Simulation summary

## α-cristobalite SiO2(101) with 4.9 single silanols per nm², O atom (in Cl3H2HfO3Zr; bonded to Zr and Hf) of the adsorbed product of the step Hf-O-H* + ZrCl4 → Hf-O-ZrCl3* + HCl (earlier: HfCl4 binds at O-H and loses Cl as HCl, then H2O replaces the grafted group's Cl with OH, releasing HCl (three times)), coverage 0.61 per nm²
r²SCAN on r²SCAN+rVV10 geometries results
remark: the product may have lower forms
ground-state QTAIM charge of O: -1.21 e
Bader charge of O with the core hole (hole charge included): -0.73 e
Bader electron gain ΔN of the adsorbate in response to core ionization (overestimates the transferred charge): 0.14

## sapphire (Al$_2$O$_3$), Hf-for-Al substitution (HfAl), charge -1, atom: O with 3 Al at 1.85 to 1.99 Å and 1 Hf at 2.22 Å, 2.2 Å from the defect
r²SCAN results
O Bader charge q (ground state): -1.62 e
Δq$_{Bader}$(O) relative to the pristine bulk: 0.05 e

## hydroxylated (001) surface of monoclinic HfO$_2$ with 7.6 bridging OH groups per nm², O atom (in ClMoO2; bonded to Mo) of the adsorbed product of the step O-H* + MoO2Cl2 → O-MoO2Cl* + HCl, coverage 0.95 per nm²
r²SCAN on r²SCAN+rVV10 geometries results
remark: the product may have lower forms
ground-state QTAIM charge of O: -0.78 e
Bader charge of O with the core hole (hole charge included): -0.51 e
Bader electron gain ΔN of the adsorbate in response to core ionization (overestimates the transferred charge): 0.41